When La₄N₃ [R3̄m] is calculated with r²SCAN+rVV10, the number of interstitial electrons per formula unit is 0.15.